Mg3Cd2HgSe6 in P3m1; DFT-r2SCAN; computed bandgap 1.05 eV
RhCu4 in I4/mmm; DFT-HSE06; mean density of states in a window of roughly ±0.2 eV centred on EF 0.467 states/eV per atom
Ga4Se3S5 in P1; PET-OMAD-S (machine-learned potential); E_form -0.46 eV atom⁻¹
ScAgSSe in R3m; SevenNet-l3i5 (machine-learned potential); frequency of the lowest Γ-point optical mode (negative values denote imaginary frequencies) 54.28 cm-1
KSrAs in F-43m; DFT-PBEsol; volume per atom 35.0 A^3/atom
BaMnGa2Ge in P4/mmm, -1.2% biaxial strain in the (100) plane; AM05; mean density of states in a window of roughly ±0.2 eV centred on EF 0.392 states/eV per atom; strain energy per atom 4.331 meV per atom; average in-plane normal stress (+ tensile, − compressive) -2.929 GPa
La2NiCu3 in Pmm2; DFT (LDA); volume per atom 18.7 A^3/atom
AlBN2 in Pm, uniaxial [100] strain of +2%, laterally clamped; rMGGAC; computed smallest valence-to-conduction band gap at the same k-point 3.655 eV
Sb3GaSe2S2Te2 in Cm; PET-OMAD-S+D3(BJ) (machine-learned potential); E_form -0.28 eV atom⁻¹
HfZrTiSSe5 in P1; r2SCAN+D3(BJ); theoretical density 5.763 g/cm3; average nearest-neighbor distance ⟨dNN⟩ 2.540 Å; unit-cell parameter a 6.103 Å; cell length b 6.364 Å; lattice parameter c 6.373 Å; average distance from Hf to its 6 nearest neighbors 2.634 Å
Rb2YScS4 in P-3m1; PET-MAD-S 1.6 (machine-learned potential); volume per atom 25.9 A^3/atom
RuNi in R-3m; DFT-PBEsol; volume per atom 12.0 A^3/atom